DFT results

According to r2SCAN, CaAu2AgZn2 (P-3m1) (-3% biaxial strain in the (0001) plane, other dimensions held) has a calculated E_gap of 0.0 eV.
According to PET-OMat-S (machine-learned potential), Sr2Mg2PdPtSi4 (C222) has a transverse elastic wave velocity in the polycrystal of 2.962 km s⁻¹ and a θD^el of 361.5 K.